Q: What does DFT (PBEsol) give for a slab model of the (001) surface of In2HfO5 (about 11 Å thick (on the ordered crystal's own axes), with Sc for the outermost In)?
A: The calculated min. direct gap is 2.997 eV.

Task: estimate the HISS result for a Co substitutional on vanadium (Co_{V}) in MgV2O4 (I41/amd) (1 in 8).
Answer: M_tot per cell 0.000 μB and largest atomic spin magnetic moment 2.692 μB